First-principles data

At the HSE06 level, CuAg2In2 (P-3m1) shows a density of states N(E) averaged over approximately E$_F$ ± 0.2 eV of 0.207 states/eV per atom.